{"formula": "Pb2SnSe2Te", "sg": "P3m1", "case": "neutral tin on the lead site (next to 3 Se and 3 Te), 24-atom cell, chemical potentials of the pure elements", "xc": "LAK", "remark": "doubtful: it includes the strain energy of another functional's geometry", "defect formation energy [eV]": 0.5}
{"formula": "Y4BS3", "sg": "Cmmm", "xc": "WC", "near-Fermi-level density of states (DOS, window half-width ≈ 0.4 eV) [states/eV per atom]": 0.304}
{"formula": "BiInSb2Te6", "case": "sheet", "xc": "HSE06 hybrid DFT", "remark": "doubtful", "ionisation energy [eV]": 5.3}
{"formula": "Hf8FeCoZn2", "sg": "I4/mmm", "xc": "DFT-LDA", "remark": "doubtful: it includes the strain energy of another functional's geometry", "ΔEf [eV atom⁻¹]": -0.2}